Simulation summary

* NiPdGe [P4/nmm]: DFT-PBEsol enthalpy of formation -0.5 eV atom⁻¹
* GeMgN4SiSn [Cm], ε_biax = +2% in the (001) plane, all other strains zero: DFT (r2SCAN) conduction-band effective mass 0.62 m₀